First-principles data

Ag₂CdSiTeS₃ (Cm, monoclinic) / full matrix elements in PBEsol, on HSE06's bands / hole mobility calculated with full matrix elements 32 cm²/Vs
Bi₂O₂S (Pnnm, orthorhombic), carriers: holes / full matrix elements in PBEsol, on HSE06's bands / hole mobility calculated with full matrix elements 18 cm²/Vs
body-centered tetragonal BN, carriers: holes / full matrix elements in PBEsol, on HSE06's bands / hole mobility calculated with full matrix elements 510 cm²/Vs
beta-V₂O₅ / full matrix elements in PBEsol, on HSE06's bands / hole mobility calculated with full matrix elements 3 cm²/Vs
Ba₂AuBi (Fm3̄m, cubic), carriers: holes / full matrix elements in PBEsol, on HSE06's bands / hole mobility calculated with full matrix elements 320 cm²/Vs
zinc-blende BeTe / full matrix elements in PBEsol, on HSE06's bands / hole mobility calculated with full matrix elements 520 cm²/Vs
hexagonal diamond Si, carriers: holes / full matrix elements in PBEsol, on HSE06's bands / hole mobility calculated with full matrix elements 1300 cm²/Vs
TmAgGeTe₃ (P3m1, trigonal), carriers: holes / full matrix elements in PBEsol, on HSE06's bands / hole mobility calculated with full matrix elements 77 cm²/Vs